DFT results

Q: What does ωB97X-D3(BJ) give for gaseous GeCl3Br⁺ (doublet, cation of: bromotrichlorogermane)?
A: The highest Hirshfeld spin population among the chlorine atoms is 0.32 and the Br Hirshfeld spin population is 0.68.

Task: estimate the DD-PBE0 + transition-state theory with r²SCAN prefactors result for interstitial hydrogen in amorphous indium gallium zinc oxide (In:Ga:Zn = 1:3:6) (sample-averaged value) (remark: a learned potential made the glass; the activation energy is too high, to judge by measurements).
Answer: Arrhenius E_a of defect diffusivity D, charge +1, 100–400 °C 1.16 eV